Calculated properties

[MACE-MPA-0 (machine-learned potential)] Ca4CSI2 [C2/m, monoclinic]: shear modulus (Hill average) = 23.98 GPa, Young's modulus (Hill average) = 59.38 GPa, Poisson's ratio (Hill average) = 0.238, longitudinal speed of sound in a polycrystal = 4.434 km/s, transverse speed of sound in a polycrystal = 2.599 km/s, elastic Debye temperature = 286.7 K
[PET-OMAD-S (machine-learned potential)] TaHfN [P31m]: shear modulus (Hill average) = 118.0 GPa, Young's modulus (Hill average) = 300.1 GPa, elastic constant C11 = 363.9 GPa, elastic constant C12 = 132.6 GPa, elastic constant C13 = 150.0 GPa, elastic constant C33 = 376.1 GPa